Computed values

* AlS (C2/m): TASK directional harmonic mean hole mass ⟨1/mh*⟩⁻¹ 1.275 m₀
* VN (I4_1md, No. 109), point defect Ni_V, substitution level 1/18: r2SCAN lattice parameter along the a axis 2.672 Å, unit-cell edge length c 9.508 Å, average bond length at the dopant site (6 nearest neighbors) 2.143 Å, relative change in volume per atom 0.116 %